Computed values

## SnGeSiN4 (space group Pm), Sb substituting for Sn (site 1 of 2), 1 in 4
MACE-MPA-0 (machine-learned potential) results
substitution energy: 0.87 eV

## ordered W0.5Mo0.5STe (space group P-6m2, no. 187), Br replacing S, biaxially strained by -1.6% in the ordered crystal's own (0001) plane, 1 out of 8
rVV10 results
substitution energy: 1.18 eV

## LaNbO4 (space group I41/a), Sr substituting for La, 1 in 4
MACE-MPA-0 (machine-learned potential) results
substitution energy: 2.86 eV

## Hf3Se4Te2 (space group P-3m1), As substituting for Te, 1 in 8
LDA results
remark: doubtful: it includes the strain energy of another functional's geometry
substitution energy: 0.76 eV